Computed values

Formula & Space group & System & Theory & Remark & Result \\
\hline
ordered Ga$_{0.75}$Al$_{0.25}$P$_{0.5}$As$_{0.5}$ & Amm2 & Mg$_{\mathrm{Al}}$ center, site fraction 1/4 & hybrid DFT (HSE06) & - & calculated widest gap near the Fermi level 1.760 eV; calculated gap between filled and empty levels 0.000 eV \\
ilmenite nickel titanium trioxide & R$\bar{3}$ & - & TASK & not the ground state & calculated widest gap near the Fermi level 1.818 eV; calculated gap between filled and empty levels 1.818 eV \\
GaAl$_5$As$_3$Sb$_3$ & Pm & Sn$_{\mathrm{Al}}$ center (site 2 of 5), site fraction 1/20 & DFT (PBEsol) & - & calculated widest gap near the Fermi level 0.636 eV; calculated gap between filled and empty levels 0.000 eV \\
MgHgS2 & I-42d & - & HSE12 & - & calculated widest gap near the Fermi level 2.591 eV; calculated gap between filled and empty levels 2.591 eV \\
HgZn$_2$Te$_3$ & Pm & neutral V$_{\mathrm{Zn}}$ center (site 3 of 4), supercell of 24 atoms & DFT (PBEsol) & - & calculated widest gap near the Fermi level 0.526 eV; calculated gap between filled and empty levels 0.000 eV \\
Cs$_2$TeOF$_4$ & Cmcm & neutral O$_{\mathrm{i}}$ center, supercell of 32 atoms & hybrid DFT (HSE06) & - & calculated widest gap near the Fermi level 5.337 eV; calculated gap between filled and empty levels 5.337 eV \\
CsCrTe$_2$ & R3m & neutral V$_{\mathrm{Cr}}$ center, supercell of 28 atoms & HSEsol & - & calculated widest gap near the Fermi level 0.574 eV; calculated gap between filled and empty levels 0.000 eV; net spin moment of the cell 15 μB; largest spin moment on one atom 3.405 μB \\
Ga$_5$P$_3$Se$_3$ & Pm & - & hybrid DFT (HSE06) & - & calculated widest gap near the Fermi level 1.583 eV; calculated gap between filled and empty levels 1.583 eV \\